Simulation summary

r²SCAN gives Zn8Pd4Mg in I4/mmm, #139 an average volume per atom of 15.4 A^3/atom.
r²SCAN gives Ga3Zn3Pd2Rh in P-62m, #189 a nearest-neighbour Rh–Ga distance of 2.53 Å, a nearest-neighbour Pd–Ga distance of 2.57 Å and a nearest-neighbour Pd–Zn distance of 2.69 Å.